Computed values

At the DFT-HSE06 level, tetragonal ZnAu₉Mg₂ in P4/mmm, tetragonal (remark: doubtful) shows a density of states N(E) averaged over approximately EF ± 0.4 eV of 0.227 states/eV per atom. At the DFT-HSE06 level, YAlC in Cmcm shows a density of states N(E) averaged over approximately EF ± 0.2 eV of 0.097 states/eV per atom. According to DFT-HSE06, a Mn dopant on a vanadium site in trigonal NbTa₄VC₆ in P3m1, trigonal (substitution level 1/4) (remark: doubtful) has an energy of substitution of 1.76 eV. At the DD-r2SCANH level, a Sr dopant on a Ba site in orthorhombic barium uranate (BaUO₄) in Pbcm, orthorhombic (substitution level 1/4) shows a theoretical largest gap near EF of 4.874 eV and a theoretical energy separation between the highest filled and lowest empty states of 4.874 eV. At the DFT-HSE06 level, trigonal InCu₂LaO₄ (112̄0) in P3̄m1, trigonal (9.0 Å thick) shows a theoretical electronic band gap of 1.82 eV. According to DFT-r2SCAN, a neutral O interstitial in Sr2Pd6BSi in C2/m (30-atom cell, from the pure elements) has an E_form of -2.29 eV. According to WC, a Si dopant on an In site in tetragonal InZnAg₅ in P4/mmm, tetragonal (substitution level 1/4) (remark: doubtful: it includes the strain energy of another functional's geometry) has an energy of substitution of 0.66 eV. At the DFT-r2SCAN level, a S dopant on a Br site in a sheet of lanthanum dibromide (LaBr₂) (substitution level 1/24) (remark: doubtful: the cells may differ in a second way, such as a distortion that only some of them made, so their differences needn't come from the stated change) shows a WF of 4.01 eV. At the DFT-r2SCAN level, a neutral La vacancy in LaRh4Ge2 in P42/mnm (28-atom cell) shows a density of states N(E) averaged over approximately EF ± 0.4 eV of 0.639 states/eV per atom. At the DFT-PBEsol level, In substituting for Au in PtAu2Zn in P4/mmm (1 in 16) shows a density of states N(E) averaged over approximately EF ± 0.4 eV of 0.204 states/eV per atom. According to WC, tetragonal Pd₂La₂O₅ (1 0 1) in P4₂/m, tetragonal (8.5 Å thick) has an ionization potential (IP) of 4.59 eV. At the DFT-PBEsol level, Zn substituting for Sn (7-fold site) in Ru3Sn7 in Im-3m (1 in 28) (remark: doubtful) shows an energy of substitution of 1.15 eV. At the AM05 level, tetragonal GaAgSr₂ (1 1 0) in P4/mmm, tetragonal (5.4 Å thick) (remark: doubtful: it includes the strain energy of another functional's geometry) shows a surface energy of 0.59 J/m². According to DFT-r2SCAN, triclinic PdIrTa₁₀ in P1̄, triclinic has a polycrystalline shear wave velocity of 2.217 km/s and a Debye temperature (elastic) of 286.2 K. According to DFT-HSE06, orthorhombic PdK₂S₂ (0 1 0) in Cmc2₁, orthorhombic (17.2 Å thick) has an electron affinity of 2.44 eV. According to SevenNet-0 (machine-learned potential), a neutral Al antisite on the B site (site 1 of 3) in triclinic AlBAs₂ in P1, triclinic (24-atom cell, μi = μi(pure element)) has an E_form of -0.59 eV. According to DFT-r2SCAN, monoclinic Cu₇Au₃ (1 0 0) in C2/m, monoclinic (19.9 Å thick) has a surface energy of 1.44 J/m². At the DFT-r2SCAN level, a Zn dopant on a Ga site (site 1 of 7) in rhombohedral ordered Ga₀.₈₇₅Al₀.₁₂₅P in R3m, rhombohedral (substitution level 1/21) (remark: doubtful: a label or description may not fit the structure that was computed) shows a theoretical largest gap near EF of 1.477 eV. According to WC, the (101̄0) facet of lithium-intercalated graphite (LiC₆) (11.2 Å thick) has a density of states N(E) averaged over approximately EF ± 0.2 eV of 0.285 states/eV per atom. According to DFT-PBEsol, cubic Co₄Fe₈Si₃Ge in P4̄3m, cubic has a volume per atom of 10.7 Å³ per atom. According to MACE-MPA-0 (machine-learned potential), monoclinic ZrCs₂Cl₄Br₂ in C2/m, monoclinic has a Voigt–Reuss–Hill shear modulus of 3.53 GPa, a VRH Young's modulus of 9.37 GPa, a Poisson's ratio νH in the Hill approximation of 0.328, an aggregate compressional wave velocity VP of 2.021 km/s, a polycrystalline shear wave velocity of 1.022 km/s and a Debye temperature (elastic) of 103.3 K. At the BEEF-vdW level, a neutral Ag vacancy (next to 12 Ag) in monoclinic AlAg₇ in C2/m, monoclinic (32-atom host supercell) shows a density of states N(E) averaged over approximately EF ± 0.4 eV of 0.297 states/eV per atom. According to DFT-HSE06, MnPd4Al5 in P4/mmm has a density of states N(E) averaged over approximately EF ± 0.2 eV of 0.263 states/eV per atom, a spin polarisation near the Fermi level of -9.64 % and a maximum atom-resolved spin moment of 3.526 μB. According to DFT-PBEsol, the (010) surface of RbAu2PSe4 in I222 (12.0 Å film) has an electron affinity of 3.66 eV. At the DFT-r2SCAN level, orthorhombic CuPt₂Hf (1 0 0) in Pmmn, orthorhombic (9.1 Å thick) shows a WF of 4.82 eV. At the BLYP level, a Ba dopant on a Cs site in cubic ordered Cs₀.₅Rb₀.₅Au in Fm3̄m, cubic (substitution level 1/8) shows a theoretical largest gap near EF of 0.633 eV and a theoretical energy separation between the highest filled and lowest empty states of 0.000 eV. At the BEEF-vdW level, a neutral Nb antisite on the Sc site in tetragonal NbScSi in P4/nmm, tetragonal (24-atom host supercell) (remark: doubtful: the average over energy may be far from the value at the Fermi level itself, and can even change the other way) shows a density of states N(E) averaged over approximately EF ± 0.4 eV of 0.739 states/eV per atom. At the MACE-MPA-0 (machine-learned potential) level, tetragonal CaBaSb in P4/nmm, tetragonal shows a softest optical mode frequency at q = 0 (negative if unstable) of 43.47 cm^-1. At the rVV10 level, a Cl dopant on an O site in monoclinic AgNCO in P2₁/m, monoclinic (substitution level 1/8) (remark: doubtful: the cell isn't fully relaxed) shows a cell spin magnetic moment of 0.832 μB and a maximum atom-resolved spin moment of 0.160 μB. According to DFT-r2SCAN, Li substituting for Zn in Hg3ZnSTe3 in R3m (1 in 4) has a cell parameter a of 8.876 Å, a c lattice constant of 10.94 Å, an average distance from the dopant site to its nearest neighbor of 2.373 Å and a relative variation of the volume per atom of -0.193 %. According to DFT-r2SCAN, a neutral W antisite on the Mo site (next to 6 Mo and 2 W) in tetragonal Mo₈W in I4/mmm, tetragonal (27-atom host supercell, W-rich regime) has an E_form of 0.01 eV. At the DFT-PBEsol level, orthorhombic RuMo₂V₃ in Cmmm, orthorhombic shows a volume per atom of 13.7 Å³ per atom.